With DFT-PBEsol, we obtain for a (110)-cut slab of CoFe (about 8 Å thick, with Ti for the outermost Fe) a DOS near EF (about ±0.2 eV) of 0.775 states/eV per atom, a degree of spin polarisation around EF of -19.07 % and a highest spin magnetic moment among all atomic sites of 2.650 Bohr magnetons.
With DFT-HSE06, we obtain for Mg2CdZnO4 (P3m1) a calculated VBM–CBM gap of 2.44 eV.